Calculated properties

optB88-vdW gives TiVO4 (space group P2_12_12_1) a magnetic moment per atom of 0.17 Bohr magnetons per atom.

PBEsol predicts that the (0001) surface of VAu3 (space group P6_3/mmc) (9.2 Å thick film) (remark: not the ground state) has a γ_surf of 1.27 J m⁻².

CAM-B3LYP predicts that La3Mn2Sb3O14 (space group R-3m) has a theoretical largest spacing between adjacent energy levels near the Fermi level of 5.322 eV, a theoretical ε(lowest unoccupied) − ε(highest occupied) of 5.322 eV and a largest local spin magnetic moment μ_spin of 4.448 μB.

PBEsol predicts that the (010) surface of Mg6InGa5 (space group C2/m) (19.3 Å film) has a theoretical bandgap energy of 0.00 eV.

LDA gives the (010) surface of PdCu4 (space group C2/m) (3.7 Å thick film) (remark: doubtful: it includes the strain energy of another functional's geometry) a γ_surf of 1.99 J m⁻².

mTASK gives BeCd4Se4S (space group I-4) an electron effective mass m* of 0.19 m₀.

PBEsol predicts that Pd2Cu (space group I4/mmm) has a theoretical bandgap energy of 0.00 eV.

PET-OMat-S (machine-learned potential) predicts that Hf5MoRu4 (space group P4/mmm) (remark: without LO-TO splitting) has an ω_max(Γ) of 208 1/cm.